CsK(ClO4)2 (R-3m)
functional: r²SCANh, of the electrons alone, at long wavelengths
birefringence δ: 0.005
index of refraction: 1.466